DFT results

r2SCAN+rVV10 predicts that a free-standing (001) film of 6 cation layers cut from antipolar orthorhombic (Pbca) ZrO2 (indexed on a 10.1 × 5.3 × 5.1 Å cell, at +3% biaxial strain, bare) (remark: not checked against measurements) has an in-plane stress along the 5.42 Å cell edge in the bulk crystal at the same strain (tensile positive) of 13.83 GPa, a bulk in-plane stress normal to the 5.42 Å cell axis at the film's strain (negative if compressive) of 12.66 GPa, an absolute off-diagonal in-plane stress σ<sub>xy</sub> of the equally strained bulk crystal (x ∥ 5.42 Å lattice vector) of 0.02 GPa, a surface stress f<sub>xx</sub> (x along the 5.42 Å cell edge, tensile > 0) of -3.58 N/m, a τ<sub>⊥</sub> (surface stress normal to the 5.42 Å cell edge, tension positive) of -3.78 N/m and an absolute shear surface stress along the 5.42 Å lattice vector of 0.04 N/m.